Calculated properties

formula; symmetry; method; average atomic basin volume of gadolinium from Bader analysis [Å³]; average atomic basin volume of molybdenum from Bader analysis [Å³]; average atomic basin volume of oxygen from Bader analysis [Å³]; average atomic basin volume of fluorine from Bader analysis [Å³]
GdMoO4F; P21/c, #14; DFT-r2SCAN; 13.9; 10.3; 15.5; 14.4